DFT results

Crystal; System; Theory; Remark; Result
La-substituted wurtzite Al0.75Sc0.25N (8.33% cation-site substitution); film orientation (0001), +1% biaxial strain, Al32Sc12La4N48 simulation cell, one quasi-random structure; r2SCAN+rVV10; -; "theoretical density 3.772 g/cm^3; effective polar optical phonon frequency in the plane normal to c 543 cm^-1; ω_eff,∥ of the polar phonons (∥ c) 434 cm^-1"
the reaction SiH3F* → SiH3* + F* on Ni-terminated δ-Ni2Si(100) (axes b < a < c); -; RPBE//rev-vdW-DF2; "it probably has a faster way to split; only an estimate, as no saddle converged"; "barrier height from the adsorbed reactant to the transition state 0.98 eV; transition-state energy relative to the gas-phase reactant -0.21 eV"
bare anatase TiO2(101) slab; ordered monolayer of the phosphonic acid C4H11O3P (R-PO(OH)2 → RPO3H* + H*, R = butyl, H* on a surface anion); BEEF-vdW on rev-vdW-DF2 geometries; "not checked against measurements; a small difference, which magnifies errors"; reaction energy per additional molecule as coverage goes from 2.58 to 3.45 nm⁻² (negative if favourable) -2.1 eV
regular Zr-O bonding site near the all-amorphous interface of ZrO2 on SiO2; 2.1 Å into the amorphous ZrO2 from interface 1, total charge 0, reaction: Zr-O + H2 → Zr-H + H-O; r2SCAN+rVV10; "one path at one site in one model; not checked against measurements"; "EIS relative to neutral site + H2(g) -0.12 eV; ETS relative to neutral site + H2(g) 2.11 eV; relative energy of the final state (zero: separated neutral site and H2 gas molecule) 1.79 eV"